DFT results

We ran PBE on CdZn3O4 (P-43m) and found that its volume is 13.4 Å^3/atom.